Calculated properties

## CH3N adsorbed on Al-terminated NiAl(100)
rev-vdW-DF2 results
net atoms-in-molecules (AIM) charge of the adsorbate: -1.61 e
ΔWF on adsorption, 1.0 nm² per adsorbate: -0.31 eV
wavenumber of the stiffest harmonic adsorbate mode: 2960 cm⁻¹

## monoclinic (P21/c) ZrO₂ with Nb on 6.25% of cation sites and N on 3.12% of anion sites, zero pressure, one Zr₃₀Nb₂O₆₂N₂ SQS
PBEsol results
remark: not checked against measurements
relative energy with respect to the ferroelectric Pca2_1 phase: -59.1 meV per formula unit

## amorphous Ga-Zn oxide (Ga:Zn = 1:1), Ga atom (neighbours O at 1.81, 1.85 and 1.86 Å; H at 1.80 Å; nearest metal Zn at 2.86 Å; 1.65 Å from the defect) at an O vacancy holding one H (charge 0; as H on metal; the missing O was bonded to 2 Ga and 1 Zn; nearest metals Ga at 1.7 Å, Ga at 1.9 Å, Zn at 2.3 Å, Zn at 3.0 Å and Zn at 3.3 Å)
LAK on r2SCAN geometries results
remark: a learned potential made the glass; it may ionize in a larger cell; this form is never the stable one in HSE06
s contribution to the local spin moment in the PAW sphere: 0.045 electrons
atomic p spin population (PAW sphere): 0.049 electrons
nd↑ − nd↓ in the atom's PAW sphere: 0.010 electrons

## gas-phase dissociative ionization e⁻ + VCp(OH) → VCp + OH⁺ + 2 e⁻
CCSD(T)//ωB97X-D3(BJ) results
remark: not checked against measurements
minimum energy thermochemically required for the reaction at 0 K: 18.47 eV

## B-tantalum pentoxide, Sb replacing Ta
HSE06 results
remark: a charge may not be stable; a further charge may be stable
highest stable charge state: 1 e

## diamond cubic silicon [Fd3̄m], C-Ge pair (Cᵢ–Ge_Si), spin magnetic moments of 1 and 0 μB in charge states +1 and 0, respectively
HISS results
remark: such values missed their lab check
free-to-bound emission linewidth at 0 K (electron capture in charge state +1): 0.17 eV
free-to-bound emission linewidth at 0 K (hole capture in charge state 0): 0.16 eV

## pristine Mo(110) slab, band of the bend of CH bonded to two C and Co (the 6th highest in wavenumber of 6 such; 5 modes per cell) at the reacting site after the step CoCp(CO)2 → Co(C5H5)(CO)* + CO*, in-plane cell area of 1.1 nm²
rev-vdW-DF2 results
remark: such values missed their lab check in r2SCAN+rVV10; the product may have lower forms
intensity-weighted centroid of the harmonic frequencies: 799 cm⁻¹

## β-silicon nitride [P6₃/m], H-Mg pair (Hᵢ–Mg_Si), total magnetic moment 1 μB for q = 0 and 0 μB for q = -1, metastable configuration at q = -1
DD-r2SCAN results
remark: such values missed their lab check
free-to-bound emission linewidth at 0 K (electron capture in charge state 0): 0.70 eV

## zircon-type ZrSiO₄, oxygen divacancy (V_O–V_O), charge -1, spin 1/2, about C2 symmetry, nucleus: O with 1 Si at 1.62 Å and 2 Zr at 2.12 to 2.32 Å, 2.32 Å from the atom with the most spin, mean of 2 alike
DD-PBE0 on HSE06 geometries results
remark: this charge is never the stable one
¹⁷O isotropic hyperfine coupling constant: -1.65 MHz
electron–nuclear dipolar coupling constant T for ¹⁷O (A∥ = A_iso + 2T): -1.40 MHz
oxygen-17 quadrupole coupling constant (QCC): -2.89 MHz
spin-up minus spin-down electron count in the atom's Voronoi cell: 0.017 electrons

## initially bare α-Al2O3(0001), after replacing 2.9 O per nm² by S, reaction O(surface) + H2S(g) → S(surface) + H2O(g), 1.37 nm² cell
RPA@PBEsol//r2SCAN+rVV10 results
remark: not checked against measurements; a rebuilt layer, which a real surface needn't reach
mean differential reaction energy over the range from zero to this coverage: 0.75 eV

## [V(C₂H₅O₇P₂)(OH)(H₂O)₃]⁻ in aqueous solution, octahedral, triplet, ligand bound by 2 phosphoryl O, protonated at alcohol O and phosphoryl O; ligand, in any protonation state: 1-hydroxyethane-1,1-diphosphonate
ωB97M-V/SMD//B3LYP-D4 with 12 explicit outer waters results
total intrinsic atomic orbital (IAO) charge on the outer waters: -0.16 e

## (Sc + Cl)-doped rutile TiO₂ (16-f.u. cell, 1 Ti replaced with Sc, 1 O replaced with Cl), lowest-energy arrangement identified, zero stress, space group Cm (No. 8), axes of the ideal rutile cell with a ≤ b
LDA results
remark: the same calculation in r2SCAN+rVV10 missed its lab check; the rutile cell can't hold a distortion that may lower it; the cell is polar, so this may be a frozen ferroelectric's response; undoped rutile TiO2 comes out much too soft
soft-mode frequency (E ∥ a): 77 cm⁻¹
soft-mode frequency (E ∥ b): 77 cm⁻¹
soft-mode frequency (E ∥ c): 74 cm⁻¹
a-axis soft-mode contribution normalized to the a-axis ionic dielectric constant: 0.14
soft-mode dielectric strength normalised to the sum over all polar phonons (E ∥ b): 0.14
soft-mode share of the c-axis lattice permittivity: 0.41

## bare TiN(100) surface, surface Ti atom (bonded to 5 N and H, and to C of the adsorbate; 0.1 Å below the adsorbate-free surface's top heavy atom) beside the adsorbed product of the step AlMe2* → AlMe* + Me* (earlier: AlMe3 monomer dissociates at its bond to Me), adsorbed at a surface density of 0.86 × 10¹⁴ per cm²
PBEsol ΔSCF on r2SCAN+rVV10 geometries results
remark: its lab check passed, but had no case like this; the program warned about the relaxation's electronic state; its calibration, in a metal, may not carry over; the product may have lower forms
Ti 2p3/2 binding energy (referenced to the Fermi level, calibrated to one measured line): 454.92 eV

## calcium-doped Hf₀.₅Zr₀.₅O₂, monoclinic P21/c polymorph, 6.25% cation-site substitution, 3.12% of O sites vacant as compensation, on a (001) polar-phase template at 0% epitaxial strain, in its own energetically favored orientation, one Hf₁₅Zr₁₅Ca₂O₆₂ quasirandom configuration
LDA results
remark: not checked against measurements
ΔE vs. polar Pca21 film: -24.0 meV per formula unit

## diffusion of the pair of substitutional Si and a vacancy on Ta sites along the (11-22) twin boundary in WC-type TaN
r2SCAN results
remark: not checked against measurements; not relaxed in its magnetic state
energy of the defect at the boundary minus that of the same defect in bulk TaN: -3.57 eV

## the gas-phase protolysis SnCl2I2 + HI → SnClI3 + HCl
ωB97X-D3(BJ) results
Sn–Cl bond distance (reacting bond, first reactant): 2.29 Å
Sn-Cl Mayer BO (reacting bond, reactant 1): 1.02
first reactant's Hirshfeld charge on tin: 0.42 e
length of the reacting H–I bond in the second reactant: 1.61 Å
MBO(H–I) for the reacting bond in the second reactant: 0.99

## reaction CoCp2* → Co(Cp)* + (Cp)* on Co/Si-terminated CoSi(100) precovered with 1.9 (Cp) per nm², in-plane cell area 1.56 nm²
rev-vdW-DF2 results
remark: a lower path may have been missed; DFT didn't follow the whole path
breaking Co-C bond distance at the TS: 2.23 Å
transition-state imaginary-mode wavenumber with immobile slab atoms, sign dropped: 182 cm⁻¹
q_ads(TS), net Bader charge: -0.48 e
zero-point vibrational energy correction to the forward reaction barrier: -0.09 eV

## the second transition state in the aqueous cleavage of the Si-N bond of Si(NH2)3-NH2 (a cluster model of silicon nitride) by water, no further explicit waters, etchant at 1 mol/L, associative path; at this point: Si-N breaks
B3LYP-D4/C-PCM results
Si-N bond distance (bond to the leaving group): 2.688 Å
imaginary frequency (absolute value): 94 cm⁻¹

## amorphous In-Ga-Zn oxide (In:Ga:Zn = 1:3:6), O atom (neighbours Ga at 1.81 Å (which has 4 O), Zn at 1.89 Å (4 O), Zn at 1.93 Å (3 O); 3.2 Å from the defect) at an O vacancy holding one H (charge -1; as H on metal; the missing O was bonded to 1 Ga and 3 Zn; nearest metals Zn at 1.7 Å, Ga at 1.8 Å, Zn at 2.1 Å, Zn at 2.1 Å and Ga at 3.4 Å)
HSE06 ΔSCF on r2SCAN geometries results
remark: not checked against measurements; a learned potential made the glass; it may ionize in a larger cell; metals trap two of the electrons, and in HSE06 such forms are almost never as stable as charge +1; without the cell's charged background, about 0.2 eV higher per unit of positive charge
O 1s core-level shift (CLS) from the mean O binding energy in the pristine film: -0.45 eV

## single Pd atom adsorbed at the B step edge (triangular microfacet) of Ag(111)
RPBE results
remark: the same calculation in r2SCAN+rVV10 missed its lab check on metal adatoms
adsorption energy at the base of the step, with respect to an isolated atom (negative means binding): -2.654 eV

## reaction Rh(EtCp)(chd)* + H* → Rh(chd)* + EtCpH* on Rh(100), EtCpH: 1-ethylcyclopentadiene, chd: 1,3-cyclohexadiene
harmonic transition-state theory on RPBE//rev-vdW-DF2 results
remark: the path may rise further; only an estimate, as no saddle converged
log₁₀(k1/s⁻¹), forward step, per site with θ = 1 for each adsorbed reactant, T = 200 °C: 11.3
log₁₀(k1/s⁻¹), forward step, per site with θ = 1 for each adsorbed reactant, T = 300 °C: 11.6
log₁₀(k1/s⁻¹), forward step, per site with θ = 1 for each adsorbed reactant, T = 400 °C: 11.9
log10 of the reverse rate constant in s⁻¹ at 300 °C, per site at unit coverages: 3.2

## α-cristobalite SiO₂(101) surface with 4.9 single silanol groups/nm², reaction Si-O-H* + LaCp3 → Si-O-La(C5H5)2* + CpH (next cycle's ligand exchange; following O-H* + SiCl4 → O-SiCl3* + HCl and then O-SiCl3* + H2O → O-SiCl2(OH)* + HCl and then O-SiCl2(OH)* + H2O → O-SiCl(OH)2* + HCl and then O-SiCl(OH)2* + H2O → O-Si(OH)3* + HCl; the grafted Si is bonded to one O of the surface), in-plane supercell area of 1.63 nm²
HSE06-D3(BJ)//r2SCAN+rVV10 with a ωB97M-V cluster correction results
remark: r2SCAN+rVV10 missed its lab check on barriers
ΔE‡ relative to the adsorbed reactants: 0.87 eV
E(TS) − E(separated reactants): -0.66 eV
ΔE‡_rev (adsorbed products → TS): 0.57 eV

## O diffusion along the coincidence interface of Ru(0001) with N-terminated TiN(111), matched at 16:13 surface cells, rotated by 13.9°, TiN strained by 0.3% and 0.3%
RPBE results
remark: the same calculation in r2SCAN missed its lab check; an idealized interface; some host atoms leave their sites in the lowest form
solute segregation energy from the preferred site in bulk ruthenium (negative for binding): -2.04 eV

## indium zinc oxide (amorphous, 1 In per 1 Zn), O atom (bonded to 2 In and 2 Zn; 2.43 Å from the defect) at an O vacancy (charge +2; the missing O was bonded to 2 In and 2 Zn; nearest metals In at 2.1 Å, In at 2.2 Å, Zn at 2.4 Å, Zn at 2.7 Å and Zn at 3.3 Å)
r2SCAN results
remark: such values missed their lab check; a learned potential made the glass
C_Q(¹⁷O): 2.27 MHz
asymmetry parameter of the nuclear quadrupole interaction: 0.84

## wet-etch step in which aqueous F⁻ breaks the Si-O bond of the SiO₂ cluster model Si(OH)₂F-OSi(OH)₃, explicit solvation by 6 further H2O, 1 mol dm⁻³ etchant, by an associative mechanism
PBE0-D3(BJ)/SMD//B3LYP-D4 results
remark: this method missed its lab check; the change with temperature is unreliable
log10 of the pseudo-first-order Eyring rate constant per bond in s⁻¹ at 80 °C and 1 mol/L etchant: 3.4

## I-covered InP(110) at a coverage of 5.4 I atoms/nm², starting from the clean surface, removal of one surface atom as InI(g), surface area of 1.47 nm² per cell
HSE06//r2SCAN+rVV10 results
remark: not checked against measurements; a rebuilt layer, which a real surface needn't reach; an upper bound
removal energy at the easiest site found, with any ligands taken from the surface: 2.12 eV

## short-circuited metal-ferroelectric-metal capacitor with (001)-oriented Pca21 Hf₀.₅Zr₀.₅O₂ and RuAl(110) electrodes, 8 cation planes thick, ordered alloy, CsCl-type RuAl strained to fit the film, abrupt single-domain model, polarization counted from cubic fluorite, with 1/2 O removed for each outermost cation at its top interface, polarized away from the top interface, at the interface that the polarization points toward
r2SCAN+rVV10 results
remark: not checked against measurements; the film reconstructed here
area-normalised count of contacts from film oxygen to electrode aluminum: 5.0 per nm²
smallest interatomic separation between film-side O and electrode-side Al: 1.82 Å
⟨d⟩ of O(film)–Al(electrode) contacts: 1.92 Å
area-normalised count of contacts from film oxygen to electrode ruthenium: 5.0 per nm²
smallest interatomic separation between film-side O and electrode-side Ru: 2.18 Å
⟨d⟩ of O(film)–Ru(electrode) contacts: 2.24 Å

## the aqueous equilibrium [MoO4]²⁻ + H3PO4 ⇌ [MoO3(HPO4)]²⁻ + H2O, ligand, in any protonation state: phosphate
PBE0-D3(BJ)/SMD//B3LYP-D4 with 12 explicit outer waters results
remark: not checked against measurements, and ωB97M-V/SMD's mean absolute error on binding constants is 2.5 log units
decadic logarithm of Keq at 25 °C: 2.0

## zinc-blende Si₀.₅Ge₀.₅ [F4̄3m], interstitial vanadium, an ordered alloy, charge +2, spin 3/2, about Td symmetry, nucleus: V with 4 Si at 2.51 Å and 6 Ge at 2.81 to 2.82 Å, part of the defect and with the most spin
DD-PBE0 on HSE06 geometries results
remark: transition-metal guests' couplings missed their lab check; the orbital term is left out, and may be large
⁵¹V isotropic HFCC: -57.0 MHz
vanadium-51 axial hyperfine parameter b (with A∥ = a + 2b): 0.00 MHz

## indium gallium oxide (amorphous, 2 In per 1 Ga), O atom (bonded to 3 In and 1 Ga at 1.85 to 2.33 Å), pristine, quenched model 6
r2SCAN results
remark: such values missed their lab check; a learned potential made the glass; the sign means little, as η is near 1
C_Q(¹⁷O): -3.23 MHz
asymmetry parameter of the nuclear quadrupole interaction: 0.94

## CH₃CH(CH₃)OH(ads) → CH₃C(CH₃)OH(ads) + H(ads) on Ru(0001) at a C₂H₅ precoverage of 4.9 nm⁻², in-plane cell area 1.02 nm²
harmonic transition-state theory on r2SCAN+rVV10//rev-vdW-DF2 results
remark: the same calculation in rev-vdW-DF2 missed its lab check on clean surfaces' barriers; the layer has a lower arrangement that the search missed; the search may have missed a lower arrangement of the layer; may be too fast, as any rise to the separated fragments isn't counted
log10 kf(200 °C) in s⁻¹: -1.8
log10 kf(300 °C) in s⁻¹: 0.7
log10 kf(400 °C) in s⁻¹: 2.4
log10(reaction probability per collision from the gas) at 300 °C, site blocking by the layer ignored: -10.1

## gaseous SiF(OEt), name: ethoxofluorosilicon
G0W0@ωB97X-D3(BJ)//ωB97X-D3(BJ) results
BE of occupied level 1 (levels counted from the highest, degeneracies grouped): 10.1 eV
BE of occupied level 2 (levels counted from the highest, degeneracies grouped): 11.7 eV
BE of occupied level 3 (levels counted from the highest, degeneracies grouped): 12.1 eV
BE of occupied level 4 (levels counted from the highest, degeneracies grouped): 13.8 eV
BE of occupied level 5 (levels counted from the highest, degeneracies grouped): 14.2 eV
BE of occupied level 6 (levels counted from the highest, degeneracies grouped): 15.1 eV